First-principles data

According to HSE06, the (100) surface plane of Hf₃NiGe₂ (hafnium nickel germanide) in Pnma, no. 62 (10.6 Å film) has a density of electronic states g(E) within roughly 0.2 eV on either side of the Fermi level of 0.376 states/eV per atom.
At the r2SCAN level, CaCu₂Ge (calcium copper germanide) in P6₃/mmc, no. 194 shows an average volume per atom of 18.4 Å^3/atom.
According to HSE06, CsRb₃RhO₄ (cesium rubidium rhodium oxide) in Cm, no. 8 has an average volume per atom of 22.6 Å^3/atom.
At the PBEsol level, hafnium at the titanium position (HfTi) in CuTi₂Te₄ (copper titanium telluride) in I4₁/amd, no. 141 (1 in 8) shows a substitution energy of -0.21 eV.
According to AM05, TaTi2SiC4 in P3m1 (remark: doubtful: it includes the strain energy of another functional's geometry) has a formation energy per atom of -0.06 eV atom⁻¹.
According to PET-OMat-S (machine-learned potential), ZnCd₃Hg₂S₆ (zinc cadmium mercury sulfide) in P1, no. 1 has a Voigt–Reuss–Hill shear modulus of 18.60 GPa, a VRH Young's modulus of 50.00 GPa, a max. Γ phonon freq. (computed cell) of 289.6 cm^-1, a mixing enthalpy with respect to Cmc21 Cd₂HgS₃ and Cmc21 Zn₂HgS₃ of 4.095 meV atom⁻¹, a ν (Hill average) of 0.344 and a longitudinal wave velocity of the polycrystalline aggregate of 3.790 km/s.
According to BEEF-vdW, the (100) surface of SrZn3 in C2/m (15.2 Å film) (remark: doubtful: it includes the strain energy of another functional's geometry) has a surface formation energy of 0.71 J/m^2.
At the r2SCAN level, the (110) surface plane of Ru₄CoAl₅ intermetallic in P4/mmm, no. 123 (6.3 Å film) shows an average nearest-neighbor distance of 2.532 angstrom, a slab thickness between the outermost nuclei of 4.204 angstrom and a min. internuclear distance of 2.467 angstrom.
At the HSE06+D3(BJ) level, an atomically thin sheet of ZrTiSe₂Te₂ in P2/m, no. 10 (1 layer) (remark: doubtful: it includes the strain energy of another functional's geometry) shows a formation energy per atom of -0.96 eV atom⁻¹.
According to r2SCAN, the (100) surface plane of Sc₄AsS₃ in I4/mmm, no. 139 (13.1 Å film) has a work function of 3.00 eV.
According to r2SCAN, magnesium at the gallium position (MgGa) (site 1 of 2) in InGa₂Al₂Sb₅ (indium gallium aluminum antimonide) in Cm, no. 8 (1 in 6) has an a-axis lattice constant of 14.66 angstrom, a cell length b of 4.427 angstrom, a cell length c of 10.82 angstrom, an average bond length at the dopant site (4 nearest neighbors) of 2.769 angstrom and a lattice volume change on a per-atom basis of 0.938 %.
At the optB88-vdW level, neutral antisite germanium on the hafnium sublattice (GeHf) in Hf₂NbGe (hafnium niobium germanide) in P4/mmm, no. 123 (32-atom cell, from the pure elements) (remark: doubtful: it includes the strain energy of another functional's geometry) shows a defect formation enthalpy ΔHf of 1.01 eV.
At the MACE-MPA-0 (machine-learned potential) level, Ti₄Ge₂SnPb in P2/m, no. 10 shows an average volume per atom of 19.2 Å^3/atom.
At the r2SCAN level, a neutral copper vacancy (VCu) in CuInSn intermetallic in R3̄m, no. 166 (24-atom cell) shows an avg. 1NN radial relaxation around the defect (+ outward, − inward) of -0.067 angstrom and a largest host-atom relaxation distance of 0.086 angstrom.
According to PBEsol, Ag₃Te₂ (silver telluride) in P2, no. 3 has a density of electronic states g(E) within roughly 0.4 eV on either side of the Fermi level of 0.448 states/eV per atom.
According to r2SCAN+D3(BJ), AsPN₂F₄ in Cm, no. 8 has a formation energy per atom of -1.51 eV atom⁻¹.
According to HSE06, tin at the aluminum position (SnAl) in A15 Mo₃Al (1 in 8) has a density of electronic states g(E) within roughly 0.4 eV on either side of the Fermi level of 0.392 states/eV per atom.
At the PBEsol level, Pt5PdNi6 in Immm shows a formation energy per atom of -0.07 eV atom⁻¹.
According to r2SCAN+D3(BJ), the (100) surface plane of Ta₄AlGe (tantalum aluminum germanide) in I422, no. 97 (9.4 Å film) has a surface formation energy of 3.28 J/m^2.
According to PBEsol, neutral antisite zirconium on the hafnium sublattice (ZrHf) in HfZrMnFe intermetallic in F4̄3m, no. 216 (32-atom cell) has an avg. 1NN radial relaxation around the defect (+ outward, − inward) of 0.005 angstrom and a largest host-atom relaxation distance of 0.008 angstrom.
According to LDA, cadmium at the mercury position (CdHg) in HgZn₃S₄ (mercury zinc sulfide) in P4̄3m, no. 215 (1 in 4) (remark: doubtful: it includes the strain energy of another functional's geometry) has a substitution energy of -0.77 eV.
At the vdW-DF2 level, a thin (112̄0)-oriented layer of PtFeO₂ (platinum iron oxide) (about 8 Å thick (on the ordered crystal's own axes)) shows a density of electronic states g(E) within roughly 0.2 eV on either side of the Fermi level of 0.811 states/eV per atom, a DOS spin polarization near EF of -21.71 % and a largest local magnetic moment (spin contribution) of 3.161 Bohr magnetons.
At the PBEsol level, the (010) surface of SbGaS2Te in Cc (13.9 Å film) shows an average nearest-neighbor distance of 2.385 angstrom, a slab thickness between the outermost nuclei of 13.30 angstrom and a min. internuclear distance of 2.230 angstrom.
At the HSE06 level, the (100) surface plane of KNaCdSnS₄ in I4̄, no. 82 (10.5 Å film) shows a theoretical bandgap of 2.95 eV.
According to HSE06, the (001) surface plane of YWN₂ (yttrium tungsten nitride) in Pnma, no. 62 (15.6 Å film) has a theoretical bandgap of 0.00 eV.
According to HSE06+D3(BJ), neutral antisite sulfur on the selenium sublattice (S_Se) (site 7 of 7) in V₂Pt₂SSe₇ in Pm, no. 6 (24-atom cell) has a net spin magnetic moment per cell of 4 Bohr magnetons and a largest local magnetic moment (spin contribution) of 1.368 Bohr magnetons.
At the r2SCAN+D3(BJ) level, sulfur at the oxygen position (SO) (6-fold site) in orthorhombic lanthanum cuprate (1 in 16) shows a substitution energy of 3.49 eV.
According to HSE06, a neutral aluminum vacancy (VAl) (site 3 of 3) in In₄Al₃P₅Sb₂ in Cm, no. 8 (42-atom cell, from the pure elements) (remark: doubtful: it includes the strain energy of another functional's geometry) has a defect formation enthalpy ΔHf of 3.70 eV.
According to r2SCAN, a neutral Hf vacancy in a sheet of Hf2ZrS2Se4 (27-atom cell) has a thickness between the outermost atoms of 3.575 angstrom.
At the r2SCAN level, neutral antisite cobalt on the silicon sublattice (CoSi) (site 2 of 3) in Co₂WSi₃ (cobalt tungsten silicide) in P4̄m2, no. 115 (24-atom cell, from the pure elements) shows a defect formation enthalpy ΔHf of 2.70 eV.
At the HSE06 level, the (110) surface plane of half-Heusler TiIrAs in F4̄3m, no. 216 (6.2 Å film) shows an EA of 4.08 eV.
According to PBEsol, LiFeO₃ (lithium iron oxide) in P1, no. 1 (remark: not the ground state) has a largest local magnetic moment (spin contribution) of 2.146 Bohr magnetons.